With PBE0-D3(BJ)//ωB97X-D3(BJ), we obtain for the homogeneous gas reaction in which SiCl(CH<sub>3</sub>)<sub>3</sub> and Zn(C<sub>2</sub>H<sub>5</sub>)<sub>2</sub> swap ligands to yield Si(CH<sub>2</sub>CH<sub>3</sub>)(CH<sub>3</sub>)<sub>3</sub> and Zn(C<sub>2</sub>H<sub>5</sub>)Cl (remark: not checked against measurements) a reaction enthalpy ΔH<sub>r</sub> (298 K) of -55.4 kJ/mol. Calculations on the gas-phase reaction SiH2(CH3)2 → Si(CH3)2 + H2 with rev-vdW-DF2//PBE0-D3(BJ) (remark: not checked against measurements) yield a heat of reaction, ΔH, at 298 K of 218.1 kJ/mol. Calculations on the gas-phase ligand exchange SiF4 + SiH3N(CH3)2 → SiF3N(CH3)2 + SiH3F with ωB97M-V//ωB97X-D3(BJ) (remark: not checked against measurements) yield a reaction enthalpy ΔH<sub>r</sub> (298 K) of -15.3 kJ/mol, a reaction Gibbs energy Δ<sub>r</sub>G at 100 °C and 1 bar of -18.2 kJ/mol, a reaction Gibbs energy Δ<sub>r</sub>G at 200 °C and 1 bar of -18.5 kJ/mol, a reaction Gibbs energy Δ<sub>r</sub>G at 300 °C and 1 bar of -18.8 kJ/mol and a reaction Gibbs energy Δ<sub>r</sub>G at 400 °C and 1 bar of -19.0 kJ/mol. With ωB97M-V//PBE0-D3(BJ), we obtain for the gas-phase reaction SiCl4 + HF → SiFCl3 + HCl a ΔrH(298 K) of -51.3 kJ/mol, a ΔG<sub>rxn</sub> at 298 K and 1 bar of -55 kJ/mol, a ΔG<sub>rxn</sub> at 500 K and 1 bar of -58 kJ/mol and a ΔG<sub>rxn</sub> at 700 K and 1 bar of -60 kJ/mol. Calculations on the gas-phase reaction Hf(OEt)4 + H2S → Hf(OEt)3(SH) + EtOH with ωB97M-V//PBE0-D3(BJ) (remark: not checked against measurements) yield a ΔrH(298 K) of 34.1 kJ/mol, a ΔG<sub>rxn</sub> at 298 K and 1 bar of 32 kJ/mol, a ΔG<sub>rxn</sub> at 500 K and 1 bar of 28 kJ/mol and a ΔG<sub>rxn</sub> at 700 K and 1 bar of 24 kJ/mol. Calculations on the gas-phase reaction TaI5 + H2 → TaHI4 + HI with ωB97M-V//PBE0-D3(BJ) (remark: not checked against measurements) yield a ΔrH(298 K) of 78.2 kJ/mol, a ΔG<sub>rxn</sub> at 298 K and 1 bar of 66 kJ/mol, a ΔG<sub>rxn</sub> at 500 K and 1 bar of 58 kJ/mol and a ΔG<sub>rxn</sub> at 700 K and 1 bar of 49 kJ/mol. With CCSD(T)//ωB97X-D3(BJ), we obtain for the gas-phase ligand exchange HfCl4 + SiH3N(CH3)2 → Hf(N(CH3)2)Cl3 + SiH3Cl (remark: not checked against measurements) a reaction enthalpy ΔH<sub>r</sub> (298 K) of 19.0 kJ/mol. Calculations on the gas-phase oxidative addition Ir(C2H4)(acac) + Si2H6 → Ir(C2H4)(SiH3)2(acac) (acac: acetylacetonate) with PW6B95-D3(BJ)//ωB97X-D3(BJ) (remark: the same calculation in ωB97M-V missed its lab check on transition metals' reaction enthalpies; the bond is only partly broken in the product) yield a reaction enthalpy ΔH<sub>r</sub> (298 K) of -269.3 kJ/mol.